Simulation summary

DFT-HSE06 gives Fr2NbSeCl5 (I4mm) a calculated E_g of 2.7 eV.